We ran r²SCAN + a Boltzmann size-effect model on TaPd2 (Immm) ((100) top surface, current in that plane and perpendicular to [010], single crystal with fully diffuse surfaces) (remark: not checked against measurements; its bulk resistivity comes from a calculation that missed its lab check) and found that its square-wire resistivity at 295 K and 5 nm linewidth is 74.1 μΩ·cm, its square-wire resistivity at 295 K and 10 nm linewidth is 53.1 μΩ·cm and its square-wire resistivity at 295 K and 20 nm linewidth is 41.6 μΩ·cm.

We ran r²SCAN + a Boltzmann size-effect model on B2 RhBe ((111)-oriented single crystal, current in the (111) plane at 90° to [10-1], completely diffuse boundary scattering at the surfaces) (remark: not checked against measurements; its bulk resistivity comes from a calculation that missed its lab check) and found that its square-wire resistivity at 295 K and 5 nm linewidth is 16.8 μΩ·cm, its square-wire resistivity at 295 K and 10 nm linewidth is 11.3 μΩ·cm and its square-wire resistivity at 295 K and 20 nm linewidth is 8.56 μΩ·cm.

When LiPt (P-6m2) (averaged over orientations, single crystal with fully diffuse surfaces) is calculated with r²SCAN + spin-orbit coupling + a Boltzmann size-effect model (remark: not checked against measurements; its bulk resistivity comes from a calculation that missed its lab check), the square-wire resistivity at 295 K and 5 nm linewidth is 46.5 μΩ·cm, the square-wire resistivity at 295 K and 10 nm linewidth is 27.1 μΩ·cm, the square-wire resistivity at 295 K and 20 nm linewidth is 17.3 μΩ·cm and the square-wire resistivity at 295 K and 50 nm linewidth is 11.3 μΩ·cm.

We ran RPBE + a Boltzmann size-effect model on OsSi (Pm-3m) (averaged over orientations, single crystal with fully diffuse surfaces) (remark: not checked against measurements; its bulk resistivity comes from a calculation that missed its lab check) and found that its square-wire resistivity at 295 K and 5 nm linewidth is 36.4 μΩ·cm, its square-wire resistivity at 295 K and 10 nm linewidth is 21.0 μΩ·cm, its square-wire resistivity at 295 K and 20 nm linewidth is 13.0 μΩ·cm and its square-wire resistivity at 295 K and 50 nm linewidth is 8.10 μΩ·cm.

We ran RPBE + a Boltzmann size-effect model on hexagonal close-packed Ru (orientation-averaged, single crystal, diffuse surface scattering (p = 0)) (remark: not checked against measurements) and found that its square-wire resistivity at 295 K and 5 nm linewidth is 17.0 μΩ·cm, its square-wire resistivity at 295 K and 10 nm linewidth is 12.0 μΩ·cm, its square-wire resistivity at 295 K and 20 nm linewidth is 9.46 μΩ·cm and its square-wire resistivity at 295 K and 50 nm linewidth is 7.97 μΩ·cm.

When orthorhombic Ni3Sn intermetallic (Pmmn, No. 59) (orientation-averaged, single crystal, fully diffuse surfaces, a < b) is calculated with RPBE + a Boltzmann size-effect model (remark: not checked against measurements; its bulk resistivity comes from a calculation that missed its lab check), the square-wire resistivity at 295 K and 5 nm linewidth is 30.6 μΩ·cm, the square-wire resistivity at 295 K and 10 nm linewidth is 19.7 μΩ·cm, the square-wire resistivity at 295 K and 20 nm linewidth is 14.2 μΩ·cm and the square-wire resistivity at 295 K and 50 nm linewidth is 11.0 μΩ·cm.

When Nb2B3 (Cmcm) ((101) top surface, current along [10-1], single crystal with fully diffuse surfaces) is calculated with r²SCAN + a Boltzmann size-effect model (remark: not checked against measurements; its bulk resistivity comes from a calculation that missed its lab check), the square-wire resistivity at 295 K and 5 nm linewidth is 24.9 μΩ·cm, the square-wire resistivity at 295 K and 10 nm linewidth is 17.6 μΩ·cm and the square-wire resistivity at 295 K and 20 nm linewidth is 13.8 μΩ·cm.

When NiAs-type NiBi (P63/mmc) ((10-10) top surface, current in that plane and perpendicular to [-12-10], single crystal with fully diffuse surfaces) is calculated with r²SCAN + a Boltzmann size-effect model (remark: not checked against measurements; its bulk resistivity comes from a calculation that missed its lab check), the square-wire resistivity at 295 K and 5 nm linewidth is 39.8 μΩ·cm, the square-wire resistivity at 295 K and 10 nm linewidth is 26.2 μΩ·cm and the square-wire resistivity at 295 K and 20 nm linewidth is 18.9 μΩ·cm.

We ran r²SCAN + a Boltzmann size-effect model on orthorhombic TiNi2Cu intermetallic (Pmmn, No. 59) (upper face (011), I along [100], single grain, diffuse surfaces (p = 0), lattice parameters with a less than b) (remark: not checked against measurements; its bulk resistivity comes from a calculation that missed its lab check) and found that its square-wire resistivity at 295 K and 5 nm linewidth is 29.2 μΩ·cm, its square-wire resistivity at 295 K and 10 nm linewidth is 19.3 μΩ·cm and its square-wire resistivity at 295 K and 20 nm linewidth is 14.4 μΩ·cm.

We ran r²SCAN + a Boltzmann size-effect model on B2 AuZn (J ∥ [100] on (001), single crystal, Fuchs-Sondheimer-type diffuse surfaces with p = 0) (remark: not checked against measurements; its bulk resistivity comes from a calculation that missed its lab check; the phonons aren't converged; the lattice has imaginary phonons at 295 K in one or more functionals) and found that its square-wire resistivity at 295 K and 5 nm linewidth is 28.5 μΩ·cm, its square-wire resistivity at 295 K and 10 nm linewidth is 19.9 μΩ·cm and its square-wire resistivity at 295 K and 20 nm linewidth is 15.2 μΩ·cm.

When C54 TiGe2 (Fddd) ((011) top surface, current along [100], single crystal with fully diffuse surfaces, with a the shortest axis and c the longest) is calculated with r²SCAN + a Boltzmann size-effect model (remark: not checked against measurements; its bulk resistivity comes from a calculation that missed its lab check), the square-wire resistivity at 295 K and 5 nm linewidth is 37.3 μΩ·cm, the square-wire resistivity at 295 K and 10 nm linewidth is 25.1 μΩ·cm and the square-wire resistivity at 295 K and 20 nm linewidth is 18.9 μΩ·cm.

When tetragonal YNi2Si2 (yttrium nickel silicide) (I4/mmm, No. 139) (orientation-averaged, single crystal, diffuse surface scattering (p = 0)) is calculated with r²SCAN + a Boltzmann size-effect model (remark: not checked against measurements; its bulk resistivity comes from a calculation that missed its lab check), the square-wire resistivity at 295 K and 5 nm linewidth is 40.0 μΩ·cm, the square-wire resistivity at 295 K and 10 nm linewidth is 28.9 μΩ·cm, the square-wire resistivity at 295 K and 20 nm linewidth is 23.2 μΩ·cm and the square-wire resistivity at 295 K and 50 nm linewidth is 19.9 μΩ·cm.